Computed values

TlRa2PaO6 in P6_3mc by r2SCAN -> volumetric mass density 8.87 g/cc, formation energy with respect to competing phases 114 meV per atom, cohesion energy 5.54 eV/atom
MgAlH4(BH4) in P2 by r2SCAN+rVV10 -> average volume per atom 8.9 Å³ per atom
CuS in R-3m by r2SCAN -> net magnetic moment μ 0.00 μB/atom
Cs5MnO4 in P-1 by r2SCAN -> ΔEf -1.44 eV/atom
MgPt4Hg2Zn in P4/mmm by r2SCAN -> ΔEf -0.41 eV/atom
NaSnF3 in R-3 by rev-vdW-DF2 -> net magnetic moment μ 0.00 μB/atom
AgTe3 in P21/c by r2SCAN -> ΔEf 0.02 eV/atom
CsPbBr2Cl in Pnma by r2SCAN+rVV10 -> theoretical electronic band gap 2.44 eV [measured: CsPbBr2Cl (phase not stated): band gap 2.57 eV (polycrystal)]
Ru2B in P6_3/mmc by r2SCAN -> volumetric mass density 10.45 g/cc, formation energy with respect to competing phases 60 meV per atom, cohesion energy 6.44 eV/atom, DOS(EF) 0.46 per eV per atom
MgAgSn in R-3m by r2SCAN -> theoretical electronic band gap 0.00 eV
Li3Ba2Mg in P6_3/mmc by LDA -> net magnetic moment μ 0.00 μB/atom
Li2NiMnTi2O8 in C2/m by r2SCAN+U -> average volume per atom 10.2 Å³ per atom
SrYNI2 in C2/m by HSE06 -> theoretical electronic band gap 3.33 eV
Tl2SnTe2 in Cm, no spin by r2SCAN+rVV10 -> ΔEf -0.29 eV/atom
KCrTi2O6 in C2/m by r2SCAN+U -> maximum on-site magnetic moment 2.37 μ_B, saturation magnetisation μ_0M_s 0.00 T, energy of the lowest non-ferromagnetic order relative to the ferromagnetic state -1.3 meV per magnetic atom
BaLaScO4 in P4/nmm by r2SCAN -> volumetric mass density 5.74 g/cc, formation energy with respect to competing phases 18 meV per atom, cohesion energy 6.59 eV/atom